Calculated properties

orthorhombic LaRhO$_{3}$
functional: PBEsol
net magnetic moment μ: 0.00 μB/atom

B2 YIr in Pm-3m
functional: r2SCAN
ρ$_{calc}$: 11.69 g/cm^3
formation energy with respect to competing phases: 1 meV atom⁻¹
cohesion energy: 6.48 eV atom⁻¹
density of states at the Fermi level: 0.24 per eV per atom

(0001) Cu3 La2 O2 surface in P$\bar{3}$m1, no. 164, slab: large
functional: r2SCAN
r²SCAN adsorption energy of H: -0.64 eV
E$_{ads}$ of CH$_{3}$ (r2SCAN): 0.16 eV
E$_{ads}$(H) − E$_{ads}$(CH$_{3}$) (r²SCAN): -0.80 eV

S4 Ti1 Tl4 in P$\bar{4}$3m, no. 215
functional: r²SCAN+rVV10
B$_{0}$: 28 GPa

SrLa2Al3O9 in P-3m1
functional: r2SCAN
G: 108 GPa
E: 273 GPa

Ti$_{2}$CH in R$\bar{3}$m, no. 166
functional: r2SCAN
cell volume per atom: 9.9 Å^3/atom

MgPt in P4/mmm, (101) surface
functional: r2SCAN
vacuum work function: 4.41 eV

(001) Au1 O4 P1 surface in P4/n, no. 85
functional: r²SCAN+D4
E$_{vac}$ − E$_{VBM}$: 7.90 eV

(001) As1 Fe1 O4 surface in P$\bar{1}$, no. 2
functional: r²SCAN+U
E$_{vac}$ − E$_{VBM}$: 8.09 eV

Cu1 F6 K3 in Ia$\bar{3}$, no. 206
functional: r2SCAN
ρ$_{calc}$: 2.82 g/cm^3
formation energy with respect to competing phases: 68 meV atom⁻¹
cohesion energy: 3.67 eV atom⁻¹

ilmenite-type ZnTiO$_{3}$
functional: r2SCAN
ρ$_{calc}$: 5.20 g/cm^3
formation energy with respect to competing phases: 9 meV atom⁻¹
cohesion energy: 5.59 eV atom⁻¹
lab value: density 5.16 g/cm³

HgIr2Se4 in P2/m
functional: r2SCAN
cell volume per atom: 24.6 Å^3/atom